Calculated properties

[PBE+D3] rhombohedral Bi₂Te₃ in R-3m, sheet, 1 layer thick (remark: doubtful: it includes the strain energy of another functional's geometry): ΔEf = -0.15 eV per atom
[MACE-MPA-0 (machine-learned potential)] cubic HO₃Zr₂ in Pn-3m: ΔEf = -2.68 eV per atom
[revPBE] AlFe3Co2Ni2 in I4mm (remark: doubtful: it includes the strain energy of another functional's geometry): ΔEf = -0.16 eV per atom
[PBE+D3(BJ)] monoclinic Al₄AsP₃ in Cm (remark: doubtful: it includes the strain energy of another functional's geometry): ΔEf = -0.54 eV per atom